Y2AuPd in Fm-3m by DFT (PBEsol) => intrinsic resistivity at 300 K 24 uOhm cm
BaSrAg2S2Se in Cm by DFT (r2SCAN) => ρ_calc 5.135 g cm⁻³, mean nearest-neighbour distance 2.702 Å, lattice parameter a 14.75 Å, length of lattice vector b 4.401 Å, cell length c 6.122 Å, conventional unit-cell parameter β 108.2 deg
antiperovskite Ti3InN, +2% biaxial strain in (001), no Poisson relaxation by DFT-LDA => lowest optical phonon frequency at Γ (imaginary shown as negative) 163.4 cm^-1
SbAsV2O8 in P2 by PET-MAD-S 1.6 (machine-learned potential) (remark: without LO-TO splitting) => highest optical phonon frequency at Γ 912 cm^-1
Hf3FeAl4 in P4/mmm by vdW-DF-C09 => calculated energy gap 0.0 eV
BaSrCdAs2 in Cmc21, -1% (001) biaxial strain by hybrid DFT (HSE06) => calculated energy gap 1.2 eV
BaWS4 in I41/amd by vdW-DF3-opt1 => mean atomic volume 31 Å^3/atom
BaYCa2Pt in P4/mmm by DFT (PBEsol) => ρ_calc 4.678 g cm⁻³, mean nearest-neighbour distance 3.020 Å, lattice parameter a 5.728 Å, cell length c 5.426 Å, mean distance d_avg of the 2 nearest atoms from the Y site 2.713 Å
Pb2NiF6 in P-3 by rVV10+SOC => harmonic mean of the directional hole effective masses 4.738 mₑ, maximum local spin moment 1.670 Bohr magnetons, maximum absolute local orbital moment 0.147 Bohr magnetons
Mg2Pb3 in R-3m, +2.4% shear strain between [0001] and [11-20] by PET-OMAD-S (machine-learned potential) => ΔE vs. the undeformed cell 0.045 meV per atom, shear component of the stress tensor 0.033 GPa
ZnBeAsH in P3m1 by PET-OMat-S (machine-learned potential) => mean atomic volume 13 Å^3/atom
Cu2Si in Cmcm by hybrid DFT (HSE06) => E_f 0.0 eV atom⁻¹
LaIr2Al2 in I4/mmm, constrained to the LaIr2Ga2 lattice by vdW-DF3-opt2 => DOS within ~0.2 eV of E_F 0.510 states/eV per atom
MgAg2SiSe4 in I-4 by DD-RSH-CAM => calculated E_g (direct) 2.732 eV
Mg4AuTl in I422 by LDA (VWN) => DOS within ~0.2 eV of E_F 0.346 states/eV per atom
HgHfF6 in R-3 by DFT (r2SCAN) (remark: doubtful: it relaxed to a cell whose proportions differ from the given one's by over 8%; without LO-TO splitting) => highest optical phonon frequency at Γ 627 cm^-1
BaGeF6 in R-3m by DFT (PBEsol) (remark: without LO-TO splitting) => highest optical phonon frequency at Γ 600 cm^-1
ScInN2 in Pmma by hybrid DFT (HSE06) => calculated E_g (direct) 2.176 eV
FrRbTiCl6 in F-43m by PET-MAD-S 1.6 (machine-learned potential) => E_f -2.2 eV atom⁻¹
CoGe2 in I4/mcm by vdW-DF3-opt2 => mean atomic volume 14 Å^3/atom
RbTlIn2Cl4 in P2/m by OFR2 => calculated energy gap 2.0 eV
TaPd in P4/nmm, -1.5% biaxial strain in the (001) plane by PBEsol+SOC (remark: doubtful) => Fermi-surface average of v_F 4.289 10⁵ m/s
CsRbCd2Sb2 in P4mm by PET-MAD-S 1.6 (machine-learned potential) => E_f -0.5 eV atom⁻¹
Sr2LaNbO6 in R-3, constrained to the Ba2LaNbO6 lattice by DFT (r2SCAN) (remark: without LO-TO splitting) => highest optical phonon frequency at Γ 710 cm^-1
KIrS2 in R-3m by TASK => calculated E_g (direct) 2.062 eV
SrAu2In5 in C2/m by DFT (PBEsol) => mean atomic volume 24 Å^3/atom
YTiS in P4/nmm by hybrid DFT (HSE06) (remark: without LO-TO splitting) => highest optical phonon frequency at Γ 318 cm^-1
RuAsTe in P21/c by PBEsol+DMFT => calculated energy gap 0.9 eV
VCr3B8 in P6/mmm by DFT (PBEsol) => VRH Poisson's ratio 0.224, longitudinal wave velocity of the polycrystalline aggregate 9.777 km/s, S-wave velocity of the polycrystalline material 5.831 km/s, Debye temperature Θ_D from the average sound velocity 982.6 K
CsNaZnO2 in C2/c by PBEsol+D3(BJ) => E_f -1.6 eV atom⁻¹
LaYSe3 in Fdd2 by rVV10 (remark: doubtful: it includes the strain energy of another functional's geometry) => E_f -1.9 eV atom⁻¹
MgCd3S3Se in Pm by DFT (PBEsol) => m_e* 0.14 mₑ